First-principles data

1. ThCr2Si2-type LaCo2P2 (space group I4/mmm), (103) surface, ending in Co over P: r²SCAN mean tensile surface stress (τ11 + τ22)/2 0.9 N/m
2. Cu₄TlSe₃(100) (space group P4/mmm, No. 123), terminated by a half layer of Cu₂Se₂ over TlCu₂Se: r²SCAN mean tensile surface stress (τ11 + τ22)/2 0.0 N/m
3. C₁₈H₁₀N₄O₄Zn(011̄) (space group P1̄, No. 2), terminated by a half layer of C over H: r2SCAN+rVV10 mean tensile surface stress (τ11 + τ22)/2 0.1 N/m
4. Ag₂TbSi₂(112) (space group I4/mmm, No. 139), terminated by Si over TbAg₂: r²SCAN mean tensile surface stress (τ11 + τ22)/2 1.5 N/m
5. IrTiGe(100) (space group Pnma, No. 62), terminated by Ti over Ir: r²SCAN mean tensile surface stress (τ11 + τ22)/2 -2.7 N/m
6. CmPt₂(311) (space group Fd3̄m, No. 227), terminated by a half layer of Pt over Cm: r²SCAN mean tensile surface stress (τ11 + τ22)/2 1.5 N/m
7. CsCl-type RuSi (space group Pm-3m), (111) surface, ending in half a plane of Ru over Si: r²SCAN mean tensile surface stress (τ11 + τ22)/2 2.5 N/m
8. FeMnB₂(100) (space group P2₁/m, No. 11), terminated by FeB over MnB: r²SCAN mean tensile surface stress (τ11 + τ22)/2 2.1 N/m
9. InNi₄Y(100) (space group F4̄3m, No. 216), terminated by a half layer of Y over 2 Ni: r²SCAN mean tensile surface stress (τ11 + τ22)/2 2.4 N/m
10. Zr₅Te₄(310) (space group I4/m, No. 87), terminated by Te (out of ZrTe) over Zr, Te, Zr (out of ZrTe) and Zr: r²SCAN mean tensile surface stress (τ11 + τ22)/2 -0.2 N/m
11. Fe2MoAl (space group Fm-3m), (111) surface, ending in half a plane of Al over Fe: r²SCAN mean tensile surface stress (τ11 + τ22)/2 1.5 N/m
12. TiCuF₆(100) (space group P1̄, No. 2), terminated by a half layer of Cu over F: r²SCAN mean tensile surface stress (τ11 + τ22)/2 -0.4 N/m
13. Ir₂Sm₅(001) (space group C2/c, No. 15), terminated by SmIr over Sm: r²SCAN mean tensile surface stress (τ11 + τ22)/2 0.8 N/m
14. C9H7AgBF4N7 (space group P21/m), (101) surface, ending in 2 F over F, B, 4 H and 4 C: r2SCAN+rVV10 mean tensile surface stress (τ11 + τ22)/2 0.0 N/m
15. AsTe(100) (space group Fm3̄m, No. 225), terminated by AsTe over AsTe: r2SCAN+rVV10 mean tensile surface stress (τ11 + τ22)/2 0.3 N/m
16. Pd₂CaF₁₁(100) (space group I4/mcm, No. 140), terminated by a half layer of CaF over 2 F: r²SCAN (remark: The work function lies outside the usual range, so it may be wrong) mean tensile surface stress (τ11 + τ22)/2 0.3 N/m
17. Zr2Ir (space group I4/mcm), (101) surface, ending in Zr over Ir: r²SCAN mean tensile surface stress (τ11 + τ22)/2 2.0 N/m
18. LaTa3O9 (space group Pnma), (001) surface, ending in 2 Ta over O: r²SCAN mean tensile surface stress (τ11 + τ22)/2 2.3 N/m
19. Sn₂KCl₅(001) (space group I4/mcm, No. 140), terminated by a half layer of Sn₂Cl over 2 Cl: r2SCAN+rVV10 mean tensile surface stress (τ11 + τ22)/2 0.4 N/m
20. AlGa₂Co(110) (space group Cmcm, No. 63), terminated by Al over Co: r²SCAN mean tensile surface stress (τ11 + τ22)/2 1.1 N/m
21. Ir₂WTi₃(110) (space group Cmmm, No. 65), terminated by a half layer of Ti over Ir, Ti and W: r²SCAN mean tensile surface stress (τ11 + τ22)/2 2.6 N/m
22. GaMg₂SbN₄(110) (space group Pmn2₁, No. 31), terminated by GaN over MgN: r²SCAN mean tensile surface stress (τ11 + τ22)/2 -0.3 N/m
23. Au₂ThSi₂(001) (space group I4/mmm, No. 139), terminated by a half layer of Au over Si: r²SCAN mean tensile surface stress (τ11 + τ22)/2 0.7 N/m
24. CdI2-type MgI2 (space group P-3m1), (10-10) surface, ending in I over Mg: r2SCAN+rVV10 mean tensile surface stress (τ11 + τ22)/2 0.3 N/m